DFT results

a-Si₃N₄ with 4.3 NH₂/nm² and 4.3 NH/nm², Hf(NO3)4 adsorbed on a full inhibitor layer of acetylacetone (enol) (bound by Hacac + NH2* → C5H7O2* + NH3; 3.4 per nm²), slab cell with a surface area of 1.16 nm²
functional: r2SCAN+rVV10
remark: one patch of a glass that a learned potential made; the slab has a lower form
d(Hf_mol···O_inh), shortest: 2.10 angstrom
vertical position of the precursor's Hf atom relative to the topmost non-hydrogen atom of the unperturbed layer, positive above: 1.8 angstrom
net Bader charge on the adsorbed molecule: -0.16 e